Computed values

compound	symmetry	system	method	driving force (−ΔE) for reaction with solid Fe [eV per Fe atom]	relative mass increase Δm/m0 for the first Fe uptake step [%]
Ir-Cu-Ga compound Ir4Cu2Ga9	P31m	species: Fe	r2SCAN	0.06	3.7